Calculated properties

With r²SCAN+rVV10, we obtain for the (010) surface of La6P5 (C2/m) (ending in half a plane of La2P over La2P2) a surface relaxation Δz of the outer P atoms (relative to the slab center, outward positive) of -0.12 Å and a surface relaxation Δz of the outer La atoms (relative to the slab center, outward positive) of -0.22 Å.
With r²SCAN+rVV10, we obtain for the (112̄0) facet of AlCdAsSe (R3m) (top layer AlCdAsSe, then AlCdAsSe, from the bulk band edges) an ionisation energy of 5.71 eV.
With r²SCAN with HSE06 band edges, we obtain for F on O's site in CaGe(BO3)2 (R-3) a PL FWHM (300 K, hole capture, initial charge -1) of 0.88 eV.
With DFT (r2SCAN), we obtain for the (110) surface of TmN (Fm-3m) (ending in TmN over TmN) (remark: 4f levels left out) an occupied surface-state energy relative to the VBM of 0.33 eV and an isotropic part of the surface stress tensor (positive for tension) of 1.0 N/m.
Calculations on a neutral Te vacancy in GaGeTe (R-3m) (Te-rich) with r²SCAN+rVV10 yield a ΔE_f without atomic relaxation of 3.28 eV and a change in net magnetisation of 0.0 μB.
With r²SCAN with HSE06 band edges, we obtain for a F vacancy (V_{F}) in CuBaSF (P4/nmm) an unpaired-spin count for q = +1 of 0.00 and an unpaired-spin count for q = 0 of 1.
Calculations on Tiᵢ migration in zircon-type HfSiO₄ (I4₁/amd) (+2 charge state, unpaired electrons: 2) with hybrid DFT (HSE06) yield a migration barrier height along [0 0 1] of 0.33 eV.
Calculations on the (111) surface of ZrNi2 (Fd-3m) (ending in 3 Ni over Zr) with DFT (r2SCAN) yield a work function of 4.77 eV.
Calculations on an O vacancy (V_{O}) in BeNa₂SiO₄ (P2₁/c) (site 4e at 0.06 0.24 0.38, in the growth that favours it most) with r²SCAN with HSE06 band edges (remark: further charges may be stable) yield an E_f(q = +2, E_F = E_VBM) of -4.79 eV, an E_f(q = +1, E_F = E_VBM) of -2.02 eV and an E_f(q = 0, E_F = E_VBM) of 1.05 eV.
Calculations on NpGeBr6 (C2/m) with r²SCAN+rVV10 yield a net magnetization of 0.00 μB per atom.
Calculations on a substitutional Li impurity at the Sr site (Li_{Sr}) in Cu₂SrBaSe₂F₂ (P4mm) with DD-RSH-CAM yield an ε(0/-) − E_v of 0.10 eV and an E_c − ε(0/-) of 3.35 eV.
With r²SCAN with HSE06 band edges, we obtain for Si on N's site in In2(CN2)3 (R-3c) (remark: further charges may be stable) an ε(3+/+) − E_v of 2.02 eV, an E_c − ε(3+/+) of 1.35 eV, an ε(+/-) − E_v of 2.13 eV and an E_c − ε(+/-) of 1.23 eV.
Calculations on the (100) facet of TbLiO₂ (Pnma) (top layer O, then Li, from the bulk band edges) with DFT (r2SCAN) (remark: 4f levels left out) yield an electron affinity of 1.06 eV.
With r²SCAN with HSE06 band edges, we obtain for the S self-interstitial (Sᵢ) in lapieite (NiCuSbS₃) (remark: further charges may be stable) an ε(0/2-) − E_v of 1.42 eV and an E_c − ε(0/2-) of 0.00 eV.
Calculations on F on O's site in Ag2O3 (Fdd2) (site 8a at 0 0 0.09) with r²SCAN with HSE06 band edges (remark: further charges may be stable) yield an unpaired-spin count for q = +1 of 0.00 and an unpaired-spin count for q = 0 of 1.
Calculations on an Al–In defect pair (Al_{Sn}–In_{Sn}) in rutile SnO₂ (P4₂/mnm) with PBE0 yield an ε(0/-) − E_v of 1.18 eV and an ε(-/2-) − E_v of 1.82 eV.
Calculations on a substitutional Pm impurity at the Ba site (Pm_{Ba}) in V₂Ba₃O₈ (R3̄m) (site 6c at 0 0 0.21) with r²SCAN with HSE06 band edges (remark: 4f levels left out) yield an ε(+/0) − E_v of 4.49 eV and an E_c − ε(+/0) of 0.89 eV.
With r²SCAN with HSE06 band edges, we obtain for a substitutional F impurity at the O site (F_{O}) in AuAsO₄ (C2/c) (site 8f at 0.02 0.23 0.07) an unpaired-spin count for q = +1 of 0.00, an unpaired-spin count for q = 0 of 1 and an unpaired-spin count for q = -1 of 0.00.
Calculations on a Be–H defect pair (Be_{C}–Hᵢ) in C (Fd3̄m) with DFT (r2SCAN) (remark: at or just beyond a band edge in HSE06) yield an ε(+/0) − E_v of -0.27 eV.
With r²SCAN+rVV10, we obtain for Hf₃Te₂ (I4/mmm) a formation energy of -0.71 eV atom⁻¹.
Calculations on Sr₅BaO₆ (C2/m) with DFT (r2SCAN) yield a calculated min. direct gap of 3.44 eV.
With r²SCAN with HSE06 band edges, we obtain for Pb vacancy in Pb2O3 (P21/c) (site 4e at 0.39 0.74 0.85) (remark: further charges may be stable; From another starting structure this defect rearranged the whole cell, so a lower form exists, its energies are upper limits, and its levels may be wrong) an ε(0/2-) − E_v of 0.80 eV and an E_c − ε(0/2-) of 1.20 eV.
With r²SCAN+rVV10 with HSE06 band edges, we obtain for a vanadium vacancy (Vac_{V}) in V₂O₉Se₂ (P2₁/c) (site 4e at 0.39 0.13 0.63) an unpaired-spin count for q = -5 of 0.00.
With r²SCAN with HSE06 band edges, we obtain for a N vacancy (V_{N}) in Ga₂Ca₃N₄ (C2/c) (site 8f at 0.12 0.33 0.02) (remark: further charges may be stable) an unpaired-spin count for q = +3 of 0.00, an unpaired-spin count for q = +2 of 1, an unpaired-spin count for q = +1 of 0.00 and an unpaired-spin count for q = -1 of 0.00.
With DFT (r2SCAN), we obtain for dilute-limit Co incorporation in RuCa₂O₄ (P2₁/c) (remark: it replaces Ru) an enthalpy of solution at saturation of -0.03 eV, a solute relaxation volume of -6.9 Å³ per solute atom and a magnetic moment m of the solute of 0.1 μB.
With DFT (r2SCAN), we obtain for the (112̄6) facet of MgTi₂P₃O₁₂ (R3̄c) (top layer O, then O and 4 O, from the bulk band edges) an ionisation energy of 4.69 eV.
With r²SCAN+U, we obtain for a neutral O vacancy (V_{O}) in double perovskite MoNiSr₂O₆ (I4/m) (site 8h at 0.22 0.29 0, O-rich) a ΔE_f of 4.60 eV.
Calculations on the (112̄0) facet of CuPt-ordered GaAs₀.₅P₀.₅ (top layer Ga₂AsP, then Ga₂AsP, from the bulk band edges) with DFT (r2SCAN) yield an electron affinity of 3.74 eV.
Calculations on the (100) facet of ZnPt₂Fe (P4/mmm) (top layer a half-occupied layer of FeZn, then 2 Pt) with DFT (r2SCAN) yield a local magnetic moment of the topmost Fe atoms of 3.32 μB.
With DFT (r2SCAN), we obtain for Lu on Hf's site next to Ta on Hf's site in monoclinic HfO2 (P21/c) a lowest energy found at a separation of 4.54 Å relative to the nearest-neighbor pair (charge state 0) of 0.14 eV.
With r²SCAN+rVV10 with HSE06 band edges, we obtain for a Te vacancy (V_{Te}) in BaTe (P6₃/mmc) (remark: further charges may be stable) an ε(2+/+) − E_v of 0.92 eV, an E_c − ε(2+/+) of 1.09 eV, an ε(+/0) − E_v of 1.88 eV and an E_c − ε(+/0) of 0.13 eV.
With r²SCAN with HSE06 band edges, we obtain for C on Sb's site in Sr3SbBO3 (P63/mmc) (in the growth that favours it most) an E_f(q = +2, E_F = E_VBM) of 3.04 eV, an E_f(q = +1, E_F = E_VBM) of 3.23 eV, an E_f(q = 0, E_F = E_VBM) of 4.19 eV and an E_f(q = -1, E_F = E_VBM) of 5.84 eV.